Simulation summary

r²SCAN on HSE06 geometries predicts that the complex formed by an arsenic vacancy and a silicon substitutional on arsenic (V$_{As}$–Si$_{As}$) in zinc-blende GaAs (charge -1, spin 1/2, about C1 symmetry, nucleus: As with 4 Ga at 2.45 to 2.49 Å, 2.49 Å from the atom with the most spin) (remark: this charge is never the stable one) has a ⁷⁵As nuclear quadrupole coupling constant of 24.0 MHz and a Voronoi spin population of the atom of 0.058 electrons.